We ran r2SCAN meta-GGA on HgZn3S3Se in P3m1 (remark: doubtful) and found that its lattice thermal conductivity along the c axis at 300 K is 1.326 W/(m K).